Simulation summary

[harmonic transition-state theory on optB88-vdW//rev-vdW-DF2] reaction Si2H6* → SiH3SiH2* + H* on Rh(111) precovered with 1.3 hfac per nm², 1.57 nm² cell, hfac: hexafluoroacetylacetonate (remark: the same calculation in rev-vdW-DF2 missed its lab check on clean surfaces' barriers; it may split as it lands; no saddle was found on the path; further bonds break past the saddle): log10(k1/s⁻¹), forward step, T = 200 °C = 12.8, log10(k1/s⁻¹), forward step, T = 300 °C = 13.0, log10(k1/s⁻¹), forward step, T = 400 °C = 13.1
[harmonic transition-state theory on RPBE//rev-vdW-DF2] the reaction MoO2(acac)2* → MoO2(acac)* + acac* on Mo(110) precovered with 3.4 C2H5 per nm², 1.75 nm² cell, acac: acetylacetonate (remark: the barrier may be far too high, as the path may not begin at the reactant's lowest pose; the barrier may be far too high, as the top wasn't joined to the reactant; no saddle, as the path falls straight to the products; may be too fast, as any rise to the separated fragments isn't counted): log10(k1/s⁻¹), forward step, T = 200 °C = 7.5, log10(k1/s⁻¹), forward step, T = 300 °C = 8.5, log10(k1/s⁻¹), forward step, T = 400 °C = 9.1, base-10 logarithm of the reaction probability per incident gas molecule at 300 °C, if not blocked by the layer = -6.0
[harmonic transition-state theory on RPBE//rev-vdW-DF2] reaction Cu(hfac)(vtms)* → Cu(vtms)* + hfac* on Al-terminated θ-CuAl2(001) precovered with 5.5 C2H5 per nm², 1.83 nm² cell, hfac: hexafluoroacetylacetonate, vtms: vinyltrimethylsilane, SiC5H12 (remark: the surface itself rearranges; it may split as it lands; the layer rearranges into a higher form than its reference, and a lower one may exist; no saddle was found on the path; may be too fast, as any rise to the separated fragments isn't counted; the reactant is unbound in this method, so this means little): log10(k1/s⁻¹), forward step, T = 200 °C = -29.1, log10(k1/s⁻¹), forward step, T = 300 °C = -22.0, log10(k1/s⁻¹), forward step, T = 400 °C = -17.0
[harmonic transition-state theory on optB88-vdW//rev-vdW-DF2] dissociative step H2* → 2 H* on the Ru(10-15) slab precovered to 1.8 dmbd nm⁻², 1.69 nm² cell, dmbd: 2,3-dimethylbutadiene (remark: the same calculation in rev-vdW-DF2 missed its lab check on clean surfaces' barriers; an adsorbed state may be short-lived; it may split as it lands; no saddle was found on the path): log10(k1/s⁻¹), forward step, T = 200 °C = 13.0, log10(k1/s⁻¹), forward step, T = 300 °C = 13.1, log10(k1/s⁻¹), forward step, T = 400 °C = 13.1
[harmonic transition-state theory on optB88-vdW//rev-vdW-DF2] the reaction Co(acac)3* + O* → Co(CH3C(O)CHC(CH2)O)(acac)2* + OH* on Co(0001), acac: acetylacetonate (remark: the same calculation in rev-vdW-DF2 missed its lab check on barriers; the barrier may be far too high, as the path may not begin at the reactant's lowest pose; only an estimate, as no saddle converged): common logarithm of the rate constant of the forward reaction in s⁻¹ per site, at 200 °C and unit coverages = 3.1, common logarithm of the rate constant of the forward reaction in s⁻¹ per site, at 300 °C and unit coverages = 4.8, common logarithm of the rate constant of the forward reaction in s⁻¹ per site, at 400 °C and unit coverages = 6.1, base-10 logarithm of the per-site reverse rate constant in s⁻¹ at 300 °C and unit coverages = 5.4
[harmonic transition-state theory on optB88-vdW//rev-vdW-DF2] dissociation of cyclo[CH(O)CH2CH2CHCHCH2CH2CH]* into COD* and O* on the Ir(100) surface, cod: 1,5-cyclooctadiene (remark: the same calculation in rev-vdW-DF2 missed its lab check on barriers): log10(k1/s⁻¹), forward step, T = 200 °C = 6.9, log10(k1/s⁻¹), forward step, T = 300 °C = 8.0, log10(k1/s⁻¹), forward step, T = 400 °C = 8.8, base-10 logarithm of the per-site reverse rate constant in s⁻¹ at 300 °C and unit coverages = 1.8
[harmonic transition-state theory on RPBE//rev-vdW-DF2] CH3* → CH2* + H* step on RhAl(110) with Al/Rh termination and a CH3 precoverage of 7.9 nm⁻², surface cell area 1.01 nm²: log10(k1/s⁻¹), forward step, T = 200 °C = 4.1, log10(k1/s⁻¹), forward step, T = 300 °C = 5.6, log10(k1/s⁻¹), forward step, T = 400 °C = 6.7, base-10 logarithm of the per-site reverse rate constant in s⁻¹ at 300 °C and unit coverages = 7.1
[harmonic transition-state theory on optB88-vdW//rev-vdW-DF2] the reaction Sc(acac)3* → Sc(CH3C(O)CHC(CH2)O)(acac)2* + H* on Al/Sc-terminated Al3Sc(111) precovered with 15.3 Al per nm², 2.03 nm² cell, acac: acetylacetonate (remark: the same calculation in rev-vdW-DF2 missed its lab check on clean surfaces' barriers; the surface itself rearranges; an adsorbed state may be short-lived; the layer rearranges into a higher form than its reference, and a lower one may exist; may be too fast, as any rise to the separated fragments isn't counted): log10(k1/s⁻¹), forward step, T = 200 °C = 3.6, log10(k1/s⁻¹), forward step, T = 300 °C = 5.2, log10(k1/s⁻¹), forward step, T = 400 °C = 6.4
[harmonic transition-state theory on optB88-vdW//rev-vdW-DF2] reaction C6H6* → cyclo[CCHCHCHCHCH]* + H* on Si/Ti-terminated C54-TiSi2(131) (axes a < b < c) (remark: the same calculation in rev-vdW-DF2 missed its lab check on barriers): log10(k1/s⁻¹), forward step, T = 200 °C = -1.2, log10(k1/s⁻¹), forward step, T = 300 °C = 1.3, log10(k1/s⁻¹), forward step, T = 400 °C = 3.0, base-10 logarithm of the per-site reverse rate constant in s⁻¹ at 300 °C and unit coverages = 2.0, log10 of the fraction of gas-phase collisions with the surface that lead to reaction at 300 °C = -3.7
[harmonic transition-state theory on optB88-vdW//rev-vdW-DF2] the reaction Ti(CH3)Cl3* → TiCl3* + CH3* on Al-terminated Al3Ti(110) precovered with 3.6 CH3CH(CH2)CH3 per nm², 1.4 nm² cell (remark: the same calculation in rev-vdW-DF2 missed its lab check on clean surfaces' barriers; the barrier may be too high, as the path starts above the reactants' lowest state; the layer rearranges into a higher form than its reference, and a lower one may exist; a lower path may have been missed; DFT didn't follow the whole path; may be too fast, as any rise to the separated fragments isn't counted): log10(k1/s⁻¹), forward step, T = 200 °C = -1.3, log10(k1/s⁻¹), forward step, T = 300 °C = 0.8, log10(k1/s⁻¹), forward step, T = 400 °C = 2.4, base-10 logarithm of the reaction probability per incident gas molecule at 300 °C, if not blocked by the layer = -9.1
[harmonic transition-state theory on optB88-vdW//rev-vdW-DF2] CH3F(ads) → CH3(ads) + F(ads) on Al-terminated NiAl(100) (remark: the same calculation in rev-vdW-DF2 missed its lab check on barriers; a structure isn't fully relaxed; the program warned about an electronic state): log10(k1/s⁻¹), forward step, T = 200 °C = 11.8, log10(k1/s⁻¹), forward step, T = 300 °C = 12.1, log10(k1/s⁻¹), forward step, T = 400 °C = 12.3, base-10 logarithm of the per-site reverse rate constant in s⁻¹ at 300 °C and unit coverages = -16.8, log10 of the fraction of gas-phase collisions with the surface that lead to reaction at 300 °C = -0.1
[harmonic transition-state theory on rev-vdW-DF2] reaction Si3H8* → SiH3SiH2* + SiH3* on Si-terminated tetragonal MoSi2(112) precovered with 3.6 (Cp) per nm², surface cell area 1.65 nm² (remark: this method missed its lab check on clean surfaces' barriers; the barrier may be too high, as the path starts above the reactants' lowest state; the layer rearranges into a higher form than its reference, and a lower one may exist; the search may have missed a lower arrangement of the layer): log10(k1/s⁻¹), forward step, T = 200 °C = -6.0, log10(k1/s⁻¹), forward step, T = 300 °C = -3.0, log10(k1/s⁻¹), forward step, T = 400 °C = -0.9, base-10 logarithm of the reaction probability per incident gas molecule at 300 °C, if not blocked by the layer = -16.7
[harmonic transition-state theory on RPBE//rev-vdW-DF2] AlCl3* → AlCl2* + Cl* on Al/Co-terminated CoAl(110) with 6.6 Cl/nm² preadsorbed, surface cell area 0.91 nm² (remark: the layer rearranges into a higher form than its reference, and a lower one may exist; an adsorbed state may be short-lived; the saddle has no imaginary mode on a rigid slab; may be too fast, as any rise to the separated fragments isn't counted; the reactant is unbound in this method, so this means little): log10(k1/s⁻¹), forward step, T = 200 °C = 4.4, log10(k1/s⁻¹), forward step, T = 300 °C = 5.8, log10(k1/s⁻¹), forward step, T = 400 °C = 6.8
[harmonic transition-state theory on r2SCAN+rVV10//rev-vdW-DF2] reaction HfCp2Cl2* → Hf(cyclo[CCHCHCHCH])CpCl2* + H* on Hf/N-terminated HfN(100) (remark: the same calculation in rev-vdW-DF2 missed its lab check on barriers; the barrier may be too low, as DFT didn't follow the whole path): log10(k1/s⁻¹), forward step, T = 200 °C = 10.3, log10(k1/s⁻¹), forward step, T = 300 °C = 10.6, log10(k1/s⁻¹), forward step, T = 400 °C = 10.8, base-10 logarithm of the per-site reverse rate constant in s⁻¹ at 300 °C and unit coverages = -8.1, log10 of the fraction of gas-phase collisions with the surface that lead to reaction at 300 °C = 0.0
[harmonic transition-state theory on rev-vdW-DF2] reaction Si2H6* → 2 SiH3* on Si-terminated NbSi2(10-12) precovered with 3.9 N(CH3)2 per nm², surface cell area 1.53 nm² (remark: this method missed its lab check on clean surfaces' barriers; the layer rearranges into a higher form than its reference, and a lower one may exist; an adsorbed state may be short-lived; an earlier saddle may be higher): log10(k1/s⁻¹), forward step, T = 200 °C = 10.2, log10(k1/s⁻¹), forward step, T = 300 °C = 10.4, log10(k1/s⁻¹), forward step, T = 400 °C = 10.6
[harmonic transition-state theory on rev-vdW-DF2] surface reaction CH2C(O)CHC(CH2)O_ads → CH2C(O)CHC(CH)O_ads + H_ads on RuAl(110), Al/Ru termination (remark: this method missed its lab check on barriers): log10(k1/s⁻¹), forward step, T = 200 °C = 11.3, log10(k1/s⁻¹), forward step, T = 300 °C = 11.6, log10(k1/s⁻¹), forward step, T = 400 °C = 11.8, base-10 logarithm of the per-site reverse rate constant in s⁻¹ at 300 °C and unit coverages = 8.8
[harmonic transition-state theory on RPBE//rev-vdW-DF2] reaction Pt(CH2CHCH2)2* → Pt(CH2CHCH2)* + CH2CHCH2* on Si-terminated PtSi(011) (axes b < a < c) precovered with 5.7 I per nm², surface cell area 1.58 nm² (remark: the surface itself rearranges; the layer rearranges into a higher form than its reference, and a lower one may exist; an adsorbed state may be short-lived; may be too fast, as any rise to the separated fragments isn't counted; the reactant is unbound in this method, so this means little): log10(k1/s⁻¹), forward step, T = 200 °C = 11.9, log10(k1/s⁻¹), forward step, T = 300 °C = 12.2, log10(k1/s⁻¹), forward step, T = 400 °C = 12.4
[harmonic transition-state theory on RPBE//rev-vdW-DF2] iodine loss from adsorbed NiI2 (NiI2* → NiI* + I*) on the Ni/Si-terminated NiSi(010) slab with bulk axes b < a < c: log10(k1/s⁻¹), forward step, T = 200 °C = 10.8, log10(k1/s⁻¹), forward step, T = 300 °C = 11.1, log10(k1/s⁻¹), forward step, T = 400 °C = 11.3, base-10 logarithm of the per-site reverse rate constant in s⁻¹ at 300 °C and unit coverages = 9.1
[harmonic transition-state theory on optB88-vdW//rev-vdW-DF2] the reaction SiH3N(CH3)2* → N(CH3)2* + SiH3* on Ni-terminated δ-Ni2Si(100) (axes b < a < c) precovered with 13.4 Si per nm², 1.05 nm² cell (remark: the same calculation in rev-vdW-DF2 missed its lab check on clean surfaces' barriers; the surface itself rearranges; may be too fast, as any rise to the separated fragments isn't counted): log10(k1/s⁻¹), forward step, T = 200 °C = 7.1, log10(k1/s⁻¹), forward step, T = 300 °C = 8.0, log10(k1/s⁻¹), forward step, T = 400 °C = 8.7, log10 of the fraction of gas-phase collisions with the surface that lead to reaction at 300 °C = -2.4
[harmonic transition-state theory on rev-vdW-DF2] the reaction Ti(CH3)(NH2)Cp2* → Ti(CH3)Cp2* + NH2* on N/Ti-terminated TiN(100) (remark: this method missed its lab check on barriers; the barrier may be too low, as DFT didn't follow the whole path): log10(k1/s⁻¹), forward step, T = 200 °C = 1.9, log10(k1/s⁻¹), forward step, T = 300 °C = 4.0, log10(k1/s⁻¹), forward step, T = 400 °C = 5.5, base-10 logarithm of the per-site reverse rate constant in s⁻¹ at 300 °C and unit coverages = 2.8
[harmonic transition-state theory on r2SCAN+rVV10//rev-vdW-DF2] H loss from SiH3F* to give SiH2F* and H* on the Si-terminated (210) facet of HfSi (axis convention b < c < a) (remark: the same calculation in rev-vdW-DF2 missed its lab check on barriers): log10(k1/s⁻¹), forward step, T = 200 °C = 10.5, log10(k1/s⁻¹), forward step, T = 300 °C = 11.0, log10(k1/s⁻¹), forward step, T = 400 °C = 11.4, base-10 logarithm of the per-site reverse rate constant in s⁻¹ at 300 °C and unit coverages = 12.0, log10 of the fraction of gas-phase collisions with the surface that lead to reaction at 300 °C = 0.0
[harmonic transition-state theory on rev-vdW-DF2] dissociation of adsorbed W(CH3)6 into adsorbed W(CH3)5 and CH3 on the Si-terminated (112) surface of tetragonal WSi2 carrying 7.2 H atoms per nm², surface cell area 1.24 nm² (remark: this method missed its lab check on clean surfaces' barriers; may be too fast, as any rise to the separated fragments isn't counted): log10(k1/s⁻¹), forward step, T = 200 °C = 4.8, log10(k1/s⁻¹), forward step, T = 300 °C = 6.3, log10(k1/s⁻¹), forward step, T = 400 °C = 7.4